Formula	Case	Method	Remark	¹⁷O quadrupole coupling C_Q (eQV_zz/h) [MHz]
amorphous InGaZnO4 of low density (4.75 g/cm³)	O atom (bonded to 1 In, 1 Ga and 1 Zn; 4.00 Å from the defect) at interstitial H (charge +1; as a hydroxyl; nearest metals Zn at 2.3 Å, Zn at 2.4 Å, In at 2.6 Å, Zn at 2.7 Å and Ga at 2.9 Å)	HSE06 on r²SCAN geometries	such values missed their lab check; a learned potential made the glass	5.32